Simulation summary

With HSE06-D3(BJ)//r2SCAN+rVV10, we obtain for the reaction Ru(tmm)(CO)3 → Ru(tmm)(CO)2* + CO (Ru(tmm)(CO)3 = tricarbonyl(trimethylenemethane)ruthenium) at a full inhibitor layer of 3-hexyne (bound by hexyne + H* → C6H11*; 2.7 per nm²) on a-WO₃ with 4.1 OH/nm² (W native oxide model) (A = 1.46 nm² per cell) (remark: not checked against measurements; from a constrained structure, not a true saddle; one patch of a glass that a learned potential made) an ETS relative to the separated reactants of 1.83 eV, an activation barrier from the adsorbed state of 2.53 eV and a TS energy on the inhibited surface relative to that on the uninhibited surface, each at its best site of 0.78 eV.
With r2SCAN+rVV10, we obtain for tetrakis(dimethylamido)hafnium adsorbed on a full inhibitor layer of (dimethylamino)dimethyl(3,3,3-trifluoropropyl)silane (bound by SiMe2(C2H4CF3)(NMe2) → SiC6H13NF3* + CH3*; 1.3 per nm²) on W(110) (clean surface) (A = 1.48 nm² per cell) (remark: not checked against measurements; the inhibitors move aside, over an unknown barrier) an adsorption energy for molecular (undissociated) adsorption, negative if favorable of -1.13 eV.